## gaseous Nb(NtBu)(NEt2)2, name: (tert-butylimido)bis(diethylamido)niobium
r²SCAN-D4//ωB97X-D3(BJ) results
remark: not checked against measurements
vertical IE: 5.88 eV
adiabatic ionization potential with rearrangement of the cation: 5.43 eV
electron affinity at the fixed neutral geometry: 0.19 eV
adiabatic electron affinity: 0.35 eV
VDE of the anion: 0.31 eV

## gas-phase dissociative ionization e⁻ + GeCl2(OEt) → GeCl(OEt) + Cl⁺ + 2 e⁻
B2GP-PLYP-D3(BJ)//ωB97X-D3(BJ) results
remark: not checked against measurements
thermochemical threshold Eth(0 K): 14.69 eV